Simulation summary

* tetragonal TiGa$_6$ (No. 139): DFT-r2SCAN V/N 16.6 Å³ per atom
* tetragonal MgZrN$_2$ (No. 141), light: sun, lifetime: 1, gap: HSE06, bands: semilocal: a photovoltaic cell's simulation (drift-diffusion, with HSE06's gap and AMSET on r²SCAN's bands) PCE under solar illumination 4.7 %, V$_{oc}$ under sunlight 0.76 V, short-circuit current density J$_{sc}$ normalized to solar irradiance 89 mA/W, J–V curve fill factor under solar irradiation 69 %
* Ti3TaN2 (Cmcm): DFT-r2SCAN D$_{calc}$ 7.76 g/cm3, E$_{compound}$ − E$_{competing}$ phases 64 meV per atom, cohesive energy 6.60 eV per atom, density of states at the Fermi level 0.40 per eV per atom
* Ba3Ta5O15 (P4/mbm): r²SCANh ΔH$_f$ -3.27 eV per atom
* monoclinic RbLiPbO$_3$(110) surface (No. 11): r²SCAN+rVV10 surface energy γ 0.77 J/m2
* hexagonal GdNi$_4$B (No. 191): r²SCAN+DMFT at 600 K with a fixed double counting, paramagnetic paramagnetic DMFT band gap 0.0 eV, m*/m$_{band}$ (DMFT) 1.26, DMFT-calculated electronic heat capacity coefficient per f.u. 5.1 mJ/(mol K²), largest single-axis instantaneous local moment from dynamical mean-field theory 1.01 μ_B, largest long-lived local moment along one axis in paramagnetic DMFT 0.07 μ_B
* monoclinic Nb$_2$TeSe$_2$ (No. 11): DFT-r2SCAN ΔH$_f$ -0.87 eV per atom
* wurtz-stannite Cu$_2$HgSiS$_4$: HSE06 with spin-orbit coupling offset of the lowest direct bandgap above the fundamental bandgap (HSE06 hybrid functional with spin–orbit interaction) 0.00 eV, HSE06 band gap reduction due to spin-orbit coupling 0.00 eV